First-principles data

r²SCAN+rVV10 gives the (10$\bar{1}$7) rhombohedral Y$_8$CN$_3$ surface [R$\bar{3}$m, no. 166] a surface energy σ of 1.65 J/m².
DFT-r2SCAN gives Ti4CN3 [Pm-3m] an E$_f$ of -1.73 eV/atom.
perturbation theory (r²SCAN) predicts that Ba3Sc2O6 [I4/mmm] has an ε$_∞$ (AMSET input) of 4.0.
DFT-r2SCAN gives Tl3P11 [Pbcn] an E$_f$ of -0.02 eV/atom.
DFT-r2SCAN gives Hf2TlC [P63/mmc] a volume per atom of 17.7 Å³ per atom.
PBEsol, with HSE06's band energies predicts that chalcopyrite MgSnAs$_2$ has an acoustic phonon contribution to electron resistivity (to the nearest 5%) of 0.00 %, an electron transport lifetime τ$_{tr}$ of 230 fs, a best-axis electron mobility from a full-matrix-element calculation of 4000 cm² V⁻¹ s⁻¹, an abs(S) at n$_e$ = 10¹⁸ cm⁻³ (same model) of 170 uV/K, a conduction-band density-of-states mass from the HSE06 band structure of 0.09 m₀ and an electron mobility perpendicular to the c axis in a tetragonal, trigonal or hexagonal crystal of 4000 cm² V⁻¹ s⁻¹.
AMSET without the carriers' screening of phonons (r²SCAN's bands fitted to HSE06's, with spin-orbit coupling) predicts that chalcopyrite-type ZnSnP$_2$ (temperature: 900, bands: hse06, carriers: electrons, doping: 19) has a relative contribution of polar optical phonons to electron scattering in the pure crystal at 900 K of 81 %, a 1/τ$_{POP}$ (electrons, pure crystal, 900 K) of 39.3 per ps, an electrical conductivity at an electron concentration of 10¹⁹ cm⁻³ and 900 K (AMSET) of 163 S/cm and a S (AMSET, n$_e$ = 10¹⁹ cm⁻³, T = 900 K) of -356 uV/K.
DFT-r2SCAN gives the (010) surface of CuGe2As3 [Cc] a work function of 4.77 eV.
DFT-r2SCAN gives orthorhombic Cs$_3$Bi$_4$ [Immm, no. 71] a volumetric mass density of 5.66 g/cm3, a formation energy with respect to competing phases of 23 meV atom⁻¹, an E$_{coh}$ per atom of 2.03 eV/atom and a D(E$_F$) of 0.36 per eV per atom.
DFT-r2SCAN gives tetragonal Al$_2$BiP [I$\bar{4}$2d, no. 122] (temperature: 300) a max. principal κ$_L$ (300 K, BTE, r2SCAN) of 23.63 W m-1 K-1, an isotopically pure average lattice thermal conductivity at 300 K (r2SCAN, BTE) of 22.52 W m-1 K-1, a four-phonon scattering fraction for heat-carrying modes at 300 K from the Boltzmann transport equation with r2SCAN of 8.0 %, a Λ at κ$_{cum}$/κ$_L$ = 0.5 (r2SCAN phonon BTE, 300 K) of 776.5 nm, a lattice thermal conductivity along the a axis at 300 K from the Boltzmann transport equation with r2SCAN of 23.63 W m-1 K-1 and a lattice contribution to the thermal conductivity along b at 300 K (Boltzmann transport, r2SCAN meta-GGA) of 23.63 W m-1 K-1.
DFT-r2SCAN predicts that tetragonal Co$_2$B [I4/mcm, no. 140] has an E$_f$ of -0.18 eV/atom.
PBEsol+DMFT at 600 K with no U on the anions, paramagnetic, at long wavelengths predicts that Ba2CoGe2O7 [P-421m] has a zero-frequency electronic refractive index n(0) within DMFT of 1.87.